Within PBEsol, Cs4F2ICl (space group P4/mbm) is found to have an energy relative to the P4/m ordering of 9.759 meV/atom.